crystal & space group & functional & calculated absorption onset energy minus bandgap [eV] & lowest photon energy with direct absorption coefficient α$_{dir}$ ≥ 10 μm⁻¹ [eV] & direct absorption coefficient at 589 nm [per μm] & theoretical maximum power conversion efficiency of a 0.5 μm thick solar cell from direct absorption [%] \\
\hline
RbTlMoBr6 & P-31c & r2SCAN+U+rVV10 shifted to the HSE06 gap & 0.33 & 1.52 & 3.0 & 21.6 \\